First-principles data

Substitutional tungsten on the hafnium site (WHf) in baddeleyite-type HfO2 (charge +1, spin 1/2, about C1 symmetry, nucleus: W with 7 O at 1.91 to 2.21 Å, part of the defect and with the most spin) was studied in PBEsol on HSE06 geometries (remark: transition-metal guests' couplings missed their lab check; the orbital term is left out, and may be large; the isotropic part lacks core polarization), where its b(¹⁸³W) (hyperfine tensor with A∥ = a + 2b) equals 35.5 MHz.